DFT results

| Crystal | Space group | Method | Calculated band-gap energy [eV] |
|---|---|---|---|
| CaNiPN | P4/nmm | v2-sregTM | 0.00 |